DFT results

- the aqueous cleavage of the Si-Ge bond of Si(OH)3-Ge(SiH3)3 (a cluster model of SiGe) by HF2⁻, 3 further explicit waters, etchant at 1 mol/L, associative path: ωB97M-V/SMD//B3LYP-D4 (remark: this method missed its lab check; ωB97M-V's barriers for Ge and SiGe are far above those from measured etch rates) gas-phase electronic term ΔE‡_gas of the Gibbs energy of activation at 25 °C -108.7 kJ/mol, solvation contribution to the Gibbs free energy of activation (implicit solvent, 25 °C) 86.7 kJ/mol, ZPE contribution to ΔG‡ at 25 °C 10.6 kJ/mol, finite-temperature enthalpy correction to the Gibbs free energy barrier (without ZPVE) at 25 °C -3.8 kJ/mol, entropy correction (-TΔS) to the Gibbs activation energy at 25 °C 62.8 kJ/mol